monoclinic Mg<sub>2</sub>CuInSe<sub>4</sub> [No. 8], Sn<sub>In</sub>, 1/6 substitution by r2SCAN (remark: doubtful: the moment doesn't fit the electron count, so bands are partly filled on this k-mesh) -> net spin moment of the cell 0.750 μB, largest spin moment on one atom 0.113 μB
Mg3Ga2SnO8 [Cm], Cu substituting for Mg (site 1 of 3), 1 in 6 by mTASK -> net spin moment of the cell 1 μB, largest spin moment on one atom 0.738 μB
paratellurite (TeO<sub>2</sub>), Cu<sub>Te</sub>, 1/16 substitution by PBEsol+U (remark: doubtful: the moment doesn't fit the electron count, so bands are partly filled on this k-mesh) -> net spin moment of the cell 0.833 μB, largest spin moment on one atom 0.101 μB
HP3-SiS<sub>2</sub>, Fe<sub>Si</sub>, 6.25% Fe substitution by vdW-DF2 -> net spin moment of the cell 4 μB, largest spin moment on one atom 2.828 μB